Simulation summary

[r2SCAN+rVV10] bond-switching model of amorphous SiO2 at normal density, one Ne atom, single-cell bottleneck in a ring containing 7 silicon and 7 oxygen atoms, center-to-nearest-atom distance 2.23 Å in the pristine glass, closest approach 2.44 Å between Ne and O (remark: this method missed its lab check on average over such films; the glass is a bond-switching model): permeation energy barrier ΔE_perm (top of the easiest pathway through the glass, with the free gas as zero) = 0.27 eV, diffusion activation energy ED (maximum along the most favourable pathway through the glass, measured from the most stable site) = 0.40 eV, ZPE correction to the permeation barrier = 0.03 eV
[PBE0-D3(BJ) on r2SCAN+rVV10 geometries] organosilicate glass (SiCOH) with two methyl groups to three Si (modelled as Si27C18O45H54), one NH3 molecule, at one cell's bottleneck, centred 1.82 Å from the nearest atom of the undisturbed glass, closest contact H to H 2.22 Å (remark: not checked against measurements; the glass is a bond-switching model): permeation energy barrier ΔE_perm (top of the easiest pathway through the glass, with the free gas as zero) = -0.07 eV, diffusion activation energy ED (maximum along the most favourable pathway through the glass, measured from the most stable site) = 0.34 eV